formula & space group & case & theory & remark & result & measured \\
\hline
cubic PtV & No. 221 & on the lattice of VRu & LDA+SOC & doubtful & near-Fermi-level density of states (DOS, window half-width ≈ 0.2 eV) 2.005 states/eV per atom & - \\
trigonal Zn$_2$Au$_2$Ba$_3$As$_4$ & No. 164 & - & SevenNet-l3i5 (machine-learned potential) & - & frequency of the lowest Γ-point optical mode (negative values denote imaginary frequencies) 28.49 cm^-1 & - \\
tetragonal Sr$_5$SSe$_4$ & No. 139 & at 3 GPa & DD-r²SCANH & - & calculated E$_{gap}$ 3.72 eV & - \\
rhombohedral LaCsSe$_2$ & No. 166 & - & PET-OMAD-S (machine-learned potential) & - & elastic stiffness coefficient c$_{44}$ 18.85 GPa; ν (Hill average) 0.307; longitudinal sound velocity v$_l$ (polycrystalline) 3.174 km/s; transverse elastic wave velocity in the polycrystal 1.674 km/s; Debye temperature derived from elastic moduli 170.3 K & - \\
CaHfNb2B8 & Immm & - & PET-OMat-S (machine-learned potential) & - & bulk modulus 226 GPa & - \\
orthorhombic Al$_2$CuZnAg$_4$ & No. 65 & on the lattice of Pd4ZnCuAl2 & HSE06 & - & near-Fermi-level density of states (DOS, window half-width ≈ 0.2 eV) 0.190 states/eV per atom & - \\
rhombohedral AlRuBiLaO$_6$ & No. 146 & - & r²SCAN & - & net magnetic moment μ 0.10 μB/atom & - \\
hexagonal diamond Sn & - & - & BLYP & - & calculated E$_{gap}$ 0.00 eV & Sn (α, Fd-3m): band gap 0.0 eV (300 K) \\
hexagonal GaNiO$_3$ & No. 194 & -1% biaxial strain in the (11-20) plane & HSEsol & - & maximum local spin moment 0.939 μB; ΔE vs. the undeformed cell -37.96 meV/atom; avg. in-plane stress (+ = tension) 2.043 GPa & - \\
orthorhombic Al$_2$La$_3$ & No. 71 & - & SG4 & - & atomic volume 27.8 Å^3/atom & - \\
monoclinic VTa$_2$MoC$_2$ & No. 6 & - & PBEsol & without LO-TO splitting & highest phonon wavenumber at q = 0 (without LO–TO splitting) 733 cm^-1 & - \\
monoclinic Hf$_2$SrBa$_3$Se$_6$S$_2$ & No. 5 & - & PBEsol & - & bulk modulus 32 GPa & - \\
cubic ZnCuScMg & No. 216 & - & optPBE-vdW & - & Debye temperature derived from elastic moduli 368.6 K & - \\
tetragonal CuMgSr$_2$ & No. 99 & on the lattice of Sr2MgAg & rVV10 & doubtful & ⟨v$_F$⟩ 4.607 10⁵ m/s & - \\
hexagonal AgBa$_2$LiAs$_2$ & No. 187 & - & r²SCAN & - & harmonic average of the effective mass of holes over crystal directions 0.137 m_e & - \\
monoclinic Ta$_2$YLaO$_8$ & No. 3 & - & LDA & - & electron effective mass 1.63 m_e & - \\
ScZnIn2 & P4/mmm & - & HSE06 & - & Debye temperature derived from elastic moduli 313.1 K & - \\
A15 SnMo$_3$ & - & - & PBEsol & - & bulk resistivity at room temperature 17.3 μΩ-cm & - \\
InPS4 & I-4 & +1.5% uniaxial strain along [001] & LDA & - & ΔE vs. the undeformed cell 0.240 meV/atom; σ (uniaxial, tension positive) 0.247 GPa & - \\
KNaMg2Ge4O10F2 & C2/m & on the lattice of KNaMg2Si4O10F2 & r²SCAN+rVV10 & - & calculated E$_{gap}$ 4.51 eV & - \\
Mg3BeN2O & P4/mmm & - & PBEsol & - & frequency of the lowest Γ-point optical mode (negative values denote imaginary frequencies) 179.1 cm^-1; mean electronic dielectric constant ε$_∞$ 4.787; isotropic average of the lattice thermal conductivity tensor at 300 K 17.65 W/m·K; κ$_{lat}$ ⊥ c at 300 K 20.94 W/m·K; lattice thermal conductivity parallel to c (300 K) 11.07 W/m·K; isotopically pure lattice thermal conductivity κ$_{pure}$ at 300 K, averaged over x, y and z 18.45 W/m·K & - \\
monoclinic Sn$_3$Pb$_7$ & No. 12 & - & PET-OMat-S (machine-learned potential) & without LO-TO splitting & highest phonon wavenumber at q = 0 (without LO–TO splitting) 76 cm^-1 & - \\
orthorhombic VCu$_3$S$_2$Te$_2$ & No. 35 & - & MS-PBEl & doubtful: it includes the strain energy of another functional's geometry & E$_f$ -0.39 eV per atom & - \\
roquesite (InCuS$_2$) & - & - & vdW-DF & - & calculated E$_{gap}$ 0.38 eV & band gap 1.5 eV (tetragonal, direct) \\